DFT results

HSE06 predicts that a zinc–oxygen divacancy in ZnO (charge +2, spin 1, about Cs symmetry, nucleus: Zn with 4 O at 1.94 to 2.01 Å, 2.01 Å from the atom with the most spin, mean of 2 alike, the higher in isotropic coupling's size of 2 such) (remark: the isotropic part lacks core polarization) has a principal ⁶⁷Zn hyperfine value (smallest in size) of -7.35 MHz, a principal ⁶⁷Zn hyperfine value (middle in size) of -10.9 MHz and a principal ⁶⁷Zn hyperfine value (largest in size) of -11.1 MHz.